As dangling bond (backed by one As, one Ga and one In) with added Cl near the interface of Al₂O₃ on As-terminated In₀.₅Ga₀.₅As(001), 1.3 Å into the In0.5Ga0.5As from interface 2, the lower As-terminated (001) face of In0.5Ga0.5As against Al2O3
functional: HSE
remark: one site in one model; shallow levels aren't counted; a lower structure may be missing; the passivant also bonds to other atoms; the passivant doesn't stay bonded at the defect; the defect moves or rebonds away from this site; a nearby site is lower; a lower state of another sort isn't counted; the carrier is trapped on other atoms nearby
stable charge state at the VBM of In₀.₅Ga₀.₅As: 1 e
q(EF = E_CBM), In₀.₅Ga₀.₅As: -2 e